Computed values

compound  symmetry  case  functional  remark  formation enthalpy [eV per atom]  experiment
ZnGeN2  No. 160  -  SevenNet-0 (machine-learned potential)  -  -0.08  -
ordered YRuGe0.5Si0.5  No. 31  -  PET-OMAD-S (machine-learned potential)  -  -0.81  -
Mg3Ag2P2S  No. 123  -  optB86b-vdW  doubtful: it includes the strain energy of another functional's geometry  -0.55  -
TaWSe3Te  No. 156  -  PET-OMat-S (machine-learned potential)  doubtful: it includes the strain energy of another functional's geometry  -0.51  -
Au3Ag3Sb2  No. 187  -  LAK  doubtful: it includes the strain energy of another functional's geometry  0.17  -
MgHg3O4  Pm  -  AM05  doubtful: it includes the strain energy of another functional's geometry  -0.74  -
B4PAs2Sb  No. 160  -  r²SCAN  doubtful: it includes the strain energy of another functional's geometry  0.00  -
Ir3Cu3Al2  No. 166  -  PET-OMat-S (machine-learned potential)  -  -0.14  -
HfZr2SiO8  No. 47  -  rSCAN  doubtful: it includes the strain energy of another functional's geometry  -3.39  -
Cu2CdSiSe4  No. 82  -  rSCAN  doubtful: it includes the strain energy of another functional's geometry  -0.45  -
SnIn2Se4  -  sheet  PBEsol  doubtful: it includes the strain energy of another functional's geometry  -0.45  -
CoFe  No. 65  -  PBEsol  -  0.00  -
ordered Hf0.75Zr0.25O2  No. 38  -  PBE  -  -3.40  -
ordered CdS0.8Te0.2  No. 160  -  r²SCAN  doubtful: it includes the strain energy of another functional's geometry  -0.71  -
Pd9In2Sn  No. 164  -  PBEsol  -  -0.48  -
ordered Rb2S0.5Te0.5  No. 166  -  PET-MAD-S 1.6 (machine-learned potential)  -  -1.21  -
Ru3Sn2  No. 166  -  PBEsol  -  0.06  -
ordered Hg0.25Zn0.75Se0.25S0.25Te0.5  No. 8  -  PBEsol  -  -0.42  -
La2PN  No. 123  -  PET-OMat-S (machine-learned potential)  -  -1.22  -
CrFePt2Cd2  No. 160  -  PBE  not the ground state  0.20  -
hexagonal ε-NbN  -  -  PBE  doubtful: it includes the strain energy of another functional's geometry  -0.98  NbN (hexagonal): formation enthalpy -55.9 kcal/mol (298 K)
Hf2TiC3  No. 139  -  PBE  -  -0.92  -
AuAg3Sn4  No. 12  -  PBE  -  -0.04  -
Ta2CN  No. 44  -  PBE  -  -0.72  -